DFT results

Q: What does HSE06 ΔSCF on r2SCAN+rVV10 geometries give for a Cl atom (in ClH2Si; bonded to Si) of reacted SiH2Cl2 (split into ClH2Si (on Si) and Cl (on Si)) on clean Si(100)-p(2×2) with buckled dimers (adsorbate coverage of 0.85 per nm²) (remark: its lab check passed, but had no case like this; other products may be lower)?
A: The BE(Cl 2p3/2) relative to E_vac of the surface prior to adsorption (single-line experimental calibration) is 204.60 eV.

Task: estimate the HSE06 ΔSCF on r2SCAN+rVV10 geometries result for a Cl atom (bonded to B; one of 3 alike) of intact adsorbed BCl3 on dried non-crystalline SiO2 with strained, surface-exposed Si and free OH at an areal density of 1.4 nm⁻² (adsorbate coverage of 0.69 per nm²) (remark: its lab check passed, but had no case like this; one small patch, and a learned potential made the glass; the surface is metastable, as it has a lower form; at best metastable, as a reacted form is lower).
Answer: BE(Cl 2p3/2) relative to E_vac of the surface prior to adsorption (single-line experimental calibration) 204.76 eV